* gas-phase dissociation RuMeF⁺ → RuF⁺ + CH3: ωB97M-V//ωB97X-D3(BJ) (remark: not checked against measurements) dissociation energy D_0 2.24 eV
* gas-phase dissociation Ta(NMe2)2⁻ → Ta(NMe2)⁻ + NMe2: ωB97M-V//ωB97X-D3(BJ) (remark: not checked against measurements) dissociation energy D_0 3.81 eV
* gas-phase dissociation SnH3(NMe2)⁺ → SnH2(NMe2) + H⁺: ωB97M-V//ωB97X-D3(BJ) (remark: not checked against measurements) dissociation energy D_0 8.99 eV
* gas-phase dissociation SiH2(iBu)⁻ → SiH(iBu)⁻ + H: ωB97M-V//ωB97X-D3(BJ) (remark: not checked against measurements) dissociation energy D_0 3.35 eV
* the gas-phase dissociation RuH2(PF3)3⁻ → RuH2(PF3)2 + PF3⁻: ωB97M-V//ωB97X-D3(BJ) (remark: not checked against measurements) dissociation energy D_0 4.31 eV
* the gas-phase dissociation GaBr3(NCMe)⁻ (in loosely held pieces) → GaBr2(NCMe)⁻ (as loosely held pieces) + Br, NCMe: acetonitrile: ωB97M-V//ωB97X-D3(BJ) (remark: not checked against measurements) dissociation energy D_0 2.24 eV
* Al(NCO)⁺(g) → Al(g) + NCO⁺(g): ωB97M-V//ωB97X-D3(BJ) (remark: not checked against measurements) dissociation energy D_0 7.82 eV
* gas-phase dissociation Te(iPr)⁺ → Te⁺ + iPr: ωB97M-V//ωB97X-D3(BJ) (remark: not checked against measurements) dissociation energy D_0 2.94 eV